Simulation summary

3R-MoS2 (R3m), interstitial Ru by DD-RSH-CAM (remark: a lower state may be missing; a charge may not be stable; this method missed its lab check on levels) => classical barrier for nonradiative electron capture in the +1 charge state 1.11 eV